compound & symmetry & case & theory & remark & result \\
\hline
YZr2N3 & P-3m1 & Sn replacing Zr, substituted fraction x = 1/8 & DFT (r2SCAN) & - & density of states within about 0.4 eV of the Fermi energy 0.280 states/eV per atom \\
SiO2 & P6322 & Be replacing Si, substituted fraction x = 1/12 & DFT (r2SCAN) & doubtful: the cell's symmetry or starting geometry may have kept it from a lower structure & substitution energy E_sub 6.7 eV \\
Pb6S2Se3Te & P-3m1 & Sn replacing Pb (site 1 of 3), substituted fraction x = 1/24 & DFT (r2SCAN) & - & lattice constant a 4.361 Å; cell length c 21.37 Å; mean dopant–neighbour distance over the 6 closest atoms 3.006 Å; lattice volume change on a per-atom basis -0.004 % \\
PdAu2Cu4Sn5 & P3m1 & - & DFT (r2SCAN) & - & density of states within about 0.4 eV of the Fermi energy 0.393 states/eV per atom \\
Y3CuAl3Si2 (10-10) & P-62m & 11.9 Å thick layer & DFT (r2SCAN) & - & surface energy σ 1.3 J/m^2 \\
Ta2W2Mo (10-11) & R-3m & 11.3 Å thick layer & MACE-MPA-0 (machine-learned potential) & - & surface energy σ 3.6 J/m^2 \\
ScZrRuGa & P4mm & (110) surface, 9.2 Å film & DFT (PBEsol) & - & calculated bandgap 0.0 eV \\
IrCoCuSi & F-43m & Au replacing Cu, substituted fraction x = 1/8 & optB88-vdW & - & density of states within about 0.4 eV of the Fermi energy 0.699 states/eV per atom \\
Sr2Rh4BiSb3 & C222 & Cd replacing Sb (5-fold site), substituted fraction x = 1/9 & DFT (PBEsol) & - & lattice constant a 6.500 Å; lattice parameter b 6.528 Å; cell length c 10.47 Å; mean dopant–neighbour distance over the 5 closest atoms 2.756 Å; lattice volume change on a per-atom basis 0.646 % \\
antiperovskite Rb3AuO & Pm-3m & neutral H interstitial, 40-atom cell & B1WC & - & maximum site-projected spin moment 0.092 μB \\
TiPt3Se8 & P-3m1 & - & r²SCAN+D3(BJ) & doubtful: the average over energy may be far from the value at the Fermi level itself, and can even change the other way & density of states within about 0.4 eV of the Fermi energy 0.225 states/eV per atom \\
6H-BaRuO3 & P63/mmc & Cu substituting for Ru (site 2 of 2), 1 in 6 & hybrid DFT (HSE06) & - & spin polarization near the Fermi level -38.62 %; total spin moment per cell 1 μB; maximum site-projected spin moment 1.662 μB \\
Cs2TeOF4 & Cmcm & Sb replacing Te, substituted fraction x = 1/4 & DFT (PBEsol) & - & calculated maximum bandgap in the neighbourhood of the Fermi energy 3.130 eV; calculated energy gap between occupied and unoccupied states 0.651 eV \\
6R-TaS2 & - & - & HSE03 & - & density of states within about 0.4 eV of the Fermi energy 0.455 states/eV per atom \\
ZrSn3Te4S4 & P2/m & - & HLE17 & - & density of states within about 0.4 eV of the Fermi energy 0.283 states/eV per atom \\
Ti5Co6Ni & C2/m & neutral Co on the Ti site (site 1 of 3), pure-element reservoirs, 24-atom supercell & DFT (r2SCAN) & - & defect formation enthalpy ΔHf -0.2 eV \\